Crystal	Space group	System	Theory	Density of states within about 0.4 eV of the Fermi level [states/eV per atom]
AuNiBi	F-43m	-	r2SCAN	0.485
Pd18Tl2In25	R3m	well-separated dopants	HSE06	0.227